According to DFT (PBEsol), Al3Sc4N7 [No. 166] has a K_0 of 228 GPa.